First-principles data

amorphous gallium-zinc oxide (2:1 Ga:Zn), Ga atom (with a share of the trapped electrons; neighbours O at 1.83, 1.97 and 2.00 Å; nearest metal Ga at 2.46 Å; 2.41 Å from the defect) at interstitial H (charge -1; as a hydroxyl; nearest metals Zn at 2.4 Å, Ga at 2.4 Å, Ga at 2.4 Å, Zn at 2.5 Å and Ga at 2.6 Å) / LAK ΔSCF on r2SCAN geometries (remark: not checked against measurements; a learned potential made the glass; metals trap two of the electrons; includes a lasting rearrangement of the glass; without the cell's charged background, about 0.2 eV higher per unit of positive charge) / XPS chemical shift ΔE_b of the Ga 2p level relative to its mean in the defect-free film -0.38 eV
(111)-oriented β-PbF2 surface, reaction Pb* + F* + H2(g) → PbH* + HF(g) at a top Pb atom (originally bonded to 7 F), surface unit cell of 1.35 nm² / RPBE//r2SCAN+rVV10 (remark: not checked against measurements; may include a rearrangement of the surface) / reaction energy of the ligand's uptake 2.60 eV
amorphous Ga-Zn oxide (Ga:Zn = 1:5), Zn atom (neighbours O at 1.90, 1.92 and 2.00 Å; H at 1.69 Å; nearest metal Zn at 2.77 Å; 1.69 Å from the defect) at interstitial H (charge -1; as H on metal; nearest metals Zn at 1.7 Å, Ga at 1.8 Å, Zn at 2.2 Å, Zn at 3.0 Å and Zn at 3.1 Å) / HSE06 on r2SCAN geometries (remark: such values missed their lab check; a learned potential made the glass; usually not the lowest form at this charge) / ⁶⁷Zn C_Q 18.3 MHz / η (EFG) 0.63
monoclinic HfO2 (P21/c), La on Hf's site next to Nb on Hf's site, charge -1, spin 1/2, about C1 symmetry, nucleus: Hf with 7 O at 2.05 to 2.23 Å, 3.38 Å from the atom with the most spin / DD-PBE0 on HSE06 geometries / spin-up minus spin-down electron count in the atom's Voronoi cell 0.006 electrons
CoSi2 (Fm-3m), randomly distributed Ga_Si substitutional defects, 2.9 defects per 100 lattice sites, i.e. 4% of the Si sublattice / r2SCAN on PBEsol geometries / N(E_F) 0.35 states/(eV atom)
α-quartz SiO2(0001) with 9.7 geminal silanols per nm², ordered monolayer of the silanetriol C11H27NO3Si (O-H* + R-Si(OH)3 → O-Si(OH)2R* + H2O, R = 11-aminoundecyl), 4.87 molecules per nm², 1 per cell / BEEF-vdW on rev-vdW-DF2 geometries (remark: not checked against measurements; the silanes aren't cross-linked; includes a rearrangement of the surface) / average reaction energy per adsorbate (uncoated surface and gas as reference, negative = favourable) -0.73 eV
interstitial H atom in the vicinity of the a-HfO2/a-In2O3 interface, 2.1 Å into a-HfO2 from interface 1, q = +1: 1 O neighbors, q = -1: 2 Hf + 1 In neighbors, E_F = E_VBM(a-In2O3), H2 molecule reference / HSE06 (remark: one site in one model; not converged with the cell's size; its depth differs with its charge; not checked against measurements) / E^f (q = -1) 3.94 eV
CH3CH2O* on Ru(0001) bearing 1.9 pre-adsorbed 1,3-cyclohexadiene (chd) molecules per nm², 1.59 nm² cell, chd: 1,3-cyclohexadiene / RPBE//rev-vdW-DF2 (remark: the same calculation in rev-vdW-DF2 missed its lab check on clean surfaces) / formation energy referenced to gas-phase CH4, H2O and H2 2.11 eV
W_Si near the SiO2/Si3N4 interface, 1.2 Å from interface 2 in a-SiO2, coordinated by 1 N and 3 O / HSE06 (remark: one site in one model) / net magnetic moment (spin only) in charge state -1 1 μ_B / distance from the W atom to its nearest bonded neighbor, O, in the -1 charge state 1.716 Å / partial charge of the tungsten atom from intrinsic atomic orbitals, charge state -1 1.50 e / largest atomic Hirshfeld spin population, on W, charge state -1 0.80 μ_B
zinc-blende GaP (F-43m), Si on Ga's site next to Si on Ga's site, charge +1, spin 1/2, about C2v symmetry, nucleus: P with 4 Ga at 2.34 to 2.36 Å, 5.9 Å from the atom with the most spin, mean of 2 alike / PBEsol on HSE06 geometries (remark: the isotropic part lacks core polarization; in a test radical the isotropic part was over 25% off the all-electron value) / isotropic ³¹P hyperfine coupling constant 94.5 MHz / ³¹P anisotropic hyperfine coupling constant b (A∥ = a + 2b) 3.55 MHz
bare, unpassivated (101) surface of the anatase polymorph of TiO2, C atom (bonded to O and 2 C) of intact adsorbed hexafluoroacetylacetone (enol), coverage 0.86 × 10¹⁴ cm⁻² / HSE06 ΔSCF on r2SCAN+rVV10 geometries (remark: not checked against measurements; at best metastable, as a reacted form is lower) / chemical shift in C 1s binding energy against C bonded to O and 2 C in gaseous 1,1,1,5,5,5-hexafluoro-2,4-pentanedione (bonds of 1.23, 1.43 and 1.54 Å to heavy atoms) -2.61 eV
pristine AlN(10-10), C atom (bonded to O and 2 C, and to N of the surface) of intact adsorbed hexafluoroacetylacetone (enol), coverage 1.08 × 10¹⁴ cm⁻² / r2SCAN+rVV10 (remark: at best metastable, as a reacted form is lower) / bond length d(C-O) 1.41 Å / shortest C–C bond length 1.51 Å / longest C–C bond length 1.56 Å / carbon–nitrogen bond distance to the surface 1.50 Å / vertical distance above the highest heavy atom of the adsorbate-free surface 1.7 Å
adsorbate-free W (110) facet, C atom (bonded to 3 H and Pt; one of 2 alike) of intact adsorbed Pt(MeCp)Me3, coverage 0.88 × 10¹⁴ cm⁻² / RPBE ΔSCF on r2SCAN+rVV10 geometries (remark: not checked against measurements; partly dissociated, with a bond stretched by over 18%; at best metastable, as a reacted form is lower) / C 1s XPS chemical shift vs. C bonded to 3 H and Pt in gas-phase (MeCp)PtMe3 (adsorbate-free surface work function added) -1.40 eV
monoclinic ZrO2 (P21/c), Ca on Zr's site next to a vacancy of O, charge -1, spin 1/2, on the O site with 3 Zr at a mean 2.09 Å, about C1 symmetry, nucleus: Zr with 6 O at 2.05 to 2.27 Å, 3.48 Å from the atom with the most spin / PBEsol on HSE06 geometries (remark: hardly checked against measurements for such a metal; much of the isotropic part may be the PAW potential's error; the isotropic part is numerically unsure by about 3 MHz; the orbital term is left out, and may be large; the isotropic part lacks core polarization) / isotropic hyperfine parameter a for zirconium-91 -50.4 MHz
clean amorphous InGaZnO4, C atom (in a molecule with no bond to the surface; bonded to 3 H and Si; C-Si 1.86 Å; one of 3 alike) of intact adsorbed SiMe4, coverage 0.86 × 10¹⁴ cm⁻² / HSE06 ΔSCF on r2SCAN+rVV10 geometries (remark: its lab check passed, but had no case like this; one small patch, and a learned potential made the glass) / C 1s BE (vs. E_vac of the adsorbate-free surface, one-point calibration to experiment) 290.20 eV
HF/fluorinated α-Al2O3(0001), θ(HF) = 2.9 nm⁻², bridging F before adsorption 15.3 nm⁻², reaction HF(g) → HF(surface, split or whole), surface unit cell of 1.37 nm² / RPBE//r2SCAN+rVV10 (remark: not checked against measurements; a rebuilt layer, which a real surface needn't reach) / average reaction energy from zero to this coverage -0.50 eV / average reaction energy from 1.5 per nm² to this coverage -0.64 eV